r2SCAN run on intermetallic ZrTaMnFe (space group F-43m) finished: heat of formation = 0.01 eV/atom
r2SCAN run on As2O7RbRh (space group P-1) finished: heat of formation = -1.38 eV/atom
r2SCAN run on titanium bismuth selenide Ti2BiSe (space group P2_1/c) finished: heat of formation = -0.72 eV/atom
r2SCAN run on intermetallic Ca2Rh2ZnAl (space group Ibam) finished: heat of formation = -0.58 eV/atom
r2SCAN run on magnesium platinum indium silicide Mg4Pt2InSi (space group P-6m2) finished: heat of formation = -0.60 eV/atom
r2SCAN run on lanthanum scandium platinum phosphide La2ScPt7P3 (space group I-4m2) finished: heat of formation = -1.26 eV/atom
r2SCAN run on GeSc6Te2 (space group Pnma) finished: heat of formation = -0.90 eV/atom
r2SCAN run on CrPd5Cu4 (space group P4/mmm) finished: heat of formation = -0.13 eV/atom
r2SCAN run on Y3AuZn3 (space group Imm2) finished: heat of formation = -0.52 eV/atom
r2SCAN run on intermetallic Cu3Au8Al2 (space group C2/m) finished: heat of formation = -0.13 eV/atom
r²SCAN+U+rVV10 run on lithium thallium chromium chloride LiTl2CrCl6 (space group P-3m1) finished: heat of formation = -1.48 eV/atom
r2SCAN run on intermetallic La3Au8In3 (space group Immm) finished: heat of formation = -0.68 eV/atom